Calculated properties

According to r²SCAN, Al2TaTi3N2 (No. 156) has a ρ(300 K) of 25.5 μΩ·cm.
According to r²SCAN, Ir2BaB2 (No. 70) has a ρ(300 K) of 43.5 μΩ·cm.